DFT results

crystal  symmetry  system  method  remark  result
3C-SiC  F-43m  vacancy of Si, net spin 0 μB at charge 0 and 1 μB at charge -1, in a metastable form at charge -1  HSE06  the spin is unsure; may be a broken-symmetry spin state  (0/−) thermodynamic transition level above the valence band edge 1.59 eV; (0/−) thermodynamic transition level below the conduction band edge 0.63 eV
ZrHfO4  No. 65  S(O), site 4j, neighbors 2 × Hf + 1 × Zr, mean distance 2.10 Å  r²SCAN with HSE06 band edges  the host's gap may be too narrow  (4+/0) thermodynamic transition level above the valence band edge 1.87 eV; (4+/0) thermodynamic transition level below the conduction band edge 3.43 eV